With r2SCAN+D3(BJ), we obtain for fcc Xe in Fm-3m, no. 225 an electron effective mass m* of 0.40 m_e.
With HSE06, we obtain for ordered Rb0.5K0.5Cu2Cl2I in Pm, no. 6 ((100)-plane biaxial strain: +4.5%) an electron effective mass m* of 0.37 m_e.
Calculations on C10H8As3O6Nb in C2, no. 5 with r2SCAN+D3(BJ) yield an electron effective mass m* of 1.03 m_e.
Calculations on CO2-III (under uniaxial strain of -2.4% in the [100] direction) with GLLB-SC yield an electron effective mass m* of 0.75 m_e.
Calculations on C6H6N2O2Te in P-1, no. 2 ((001)-plane biaxial strain: +1%) with rVV10 yield an electron effective mass m* of 2.03 m_e.
With LDA, we obtain for K2Ga2IBr5 in P1 an electron effective mass m* of 0.35 m_e.
With HSE06, we obtain for K2CsAsO4 in I-42m, no. 121 (under uniaxial strain of -0.5% in the [110] direction) an electron effective mass m* of 0.43 m_e.
Calculations on CaAt2 in P-3m1, no. 164 ((0001)-plane biaxial strain: +1%) with rev-vdW-DF2 yield an electron effective mass m* of 0.19 m_e.